compound  symmetry  functional  ωp [eV]  square root of the mean-square Fermi velocity [×10⁵ m/s]  figure of merit ρ0λ [×10⁻¹⁶ Ω m²]  smallest intraband plasma frequency [eV]  maximum plasma frequency [eV]  product of resistivity and electron mean free path along the most favourable axis [×10⁻¹⁶ Ω m²]
CuAg2Au2Zn  Pmc2_1  r²SCAN  6.32  10.5  13.9  6.22  6.42  13.3
ordered La4Sb1.5P1.5  C2  r²SCAN+rVV10  1.58  1.85  39.3  1.34  1.89  28.6
ZrTaSb  I4/mmm  r²SCAN  3.24  4.34  21.6  2.30  3.62  17.6
Fr2NaAu2  C2/c  r²SCAN  2.12  4.34  49.3  1.73  2.43  38.5